Computed values

Calculations on SrO in the rock-salt structure with Be occupying 1 of the 16 Sr sites in the cell (R3m symmetry, under stress-free conditions) with r2SCAN+rVV10 (remark: not checked against measurements) yield a share of O in the valence band edge of 0.92, a share of Sr in the valence band edge of 0.08, a share of Sr in the conduction band edge of 0.93 and a share of O in the conduction band edge of 0.06. Calculations on CaO in the rock-salt structure with Zn occupying 8 of the 16 Ca sites in the cell (one SQS realization, zero-stress geometry, s.g. P1) with r2SCAN+rVV10 (remark: not checked against measurements) yield a share of O in the valence band edge of 0.75, a share of Zn in the valence band edge of 0.24, a share of Zn in the conduction band edge of 0.45, a share of O in the conduction band edge of 0.34 and a share of Ca in the conduction band edge of 0.21.